Experimentally, Mn5O8 (C2/m) has a density of 4.85 g/cm³ (monoclinic, 293 K). At the PBE+U level, Mn5O8 (C2/m) shows a calculated density of 4.63 g/cc.
According to DFT (PBE), IrZnGa2 (P42/mnm) has a calculated density of 9.11 g/cc, a decomposition energy ΔE$_d$ (compound minus competing phases) of -51 meV per atom, a cohesive energy E$_c$ of 3.81 eV/atom and a N(E$_F$) of 0.08 per eV per atom.
Experiment gives K2ReCl6 (Fm-3m) a density of 3.34 g/cm³. According to DFT (r2SCAN), antifluorite K2ReCl6 (Fm-3m) has a calculated density of 3.30 g/cc, a decomposition energy ΔE$_d$ (compound minus competing phases) of -120 meV per atom and a cohesive energy E$_c$ of 3.47 eV/atom.
In experiments on PbSiO3 (alamosite, P2/c), the density is 6.488 g/cm³. According to r²SCAN+rVV10, lead metasilicate (#57) has a calculated density of 7.10 g/cc, a decomposition energy ΔE$_d$ (compound minus competing phases) of 82 meV per atom and a cohesive energy E$_c$ of 5.62 eV/atom.